Calculated properties

r2SCAN+rVV10//rev-vdW-DF2 gives CH3C(CH3)NH on Mo(321) (remark: the same calculation in rev-vdW-DF2 missed its lab check on binding energies) a harmonic free energy of adsorption at 10 Pa (200 °C) of -1.26 eV, a harmonic free energy of adsorption at 10 Pa (300 °C) of -0.99 eV and a harmonic free energy of adsorption at 10 Pa (400 °C) of -0.72 eV. r2SCAN+rVV10//rev-vdW-DF2 predicts that EtCpH adsorbed on Ru(10-11) (EtCpH: 1-ethylcyclopentadiene) (remark: the same calculation in rev-vdW-DF2 missed its lab check on binding energies) has a harmonic free energy of adsorption at 10 Pa (200 °C) of -1.97 eV, a harmonic free energy of adsorption at 10 Pa (300 °C) of -1.66 eV and a harmonic free energy of adsorption at 10 Pa (400 °C) of -1.36 eV.